Task: estimate the DFT-LDA result for TiS$_2$ (titanium(IV) sulfide) (P$\bar{3}$m1, No. 164) ((0001) plane strained biaxially by +3%, remaining dimensions unchanged) (remark: doubtful).
Answer: electronic DOS in a window of about ±0.2 eV centered on the Fermi energy 0.174 states/eV per atom

Q: What does WC give for IrAl (Pm$\bar{3}$m, No. 221) (at the lattice parameters of NiAl)?
A: The electronic DOS in a window of about ±0.2 eV centered on the Fermi energy is 0.183 states/eV per atom and the ⟨v$_F$⟩ is 5.716 10⁵ m/s.

Task: estimate the DFT (PBE) result for hcp metallic lead (P6$_3$/mmc, No. 194).
Answer: electronic DOS in a window of about ±0.2 eV centered on the Fermi energy 0.552 states/eV per atom and ⟨v$_F$⟩ 11.70 10⁵ m/s

Task: estimate the DFT (PBEsol) result for ZrTiSi2 (P2/m) (on the lattice of ZrTiGe2).
Answer: electronic DOS in a window of about ±0.2 eV centered on the Fermi energy 0.610 states/eV per atom, free-carrier plasma energy averaged over all directions 3.810 eV and (ρλ)_avg over directions 15.06 10⁻¹⁶ Ω m²

Q: What does rSCAN give for α-yttrium dicarbide?
A: The electronic DOS in a window of about ±0.2 eV centered on the Fermi energy is 0.248 states/eV per atom and the ⟨v$_F$⟩ is 9.614 10⁵ m/s.

Q: What does DFT (PBEsol) give for Cr$_3$Ge$_2$ (P$\bar{6}$m2, No. 187)?
A: The electronic DOS in a window of about ±0.2 eV centered on the Fermi energy is 0.694 states/eV per atom, the G$_{VRH}$ is 72.02 GPa, the aggregate Young's modulus Y (VRH) is 192.4 GPa, the stiffness matrix element C11 is 304.2 GPa, the stiffness matrix element C12 is 174.2 GPa and the stiffness matrix element C13 is 107.7 GPa.

Q: What does DFT (r2SCAN) give for IrTe$_2$ (iridium ditelluride) (C2/m, No. 12) ((001) biaxial strain, ε = +2%)?
A: The electronic DOS in a window of about ±0.2 eV centered on the Fermi energy is 0.190 states/eV per atom, the energy relative to the unstrained structure is 11.86 meV/atom and the mean in-plane stress (negative in compression) is 3.880 GPa.

Task: estimate the DFT (PBE) result for Pt$_2$Rh (P$\bar{3}$m1, No. 164).
Answer: electronic DOS in a window of about ±0.2 eV centered on the Fermi energy 1.919 states/eV per atom and ⟨v$_F$⟩ 3.505 10⁵ m/s